Computed values

With SOGGA, we obtain for the (100) surface of Ru2AlP in Cmcm (6.1 Å film) a work function of 4.47 eV.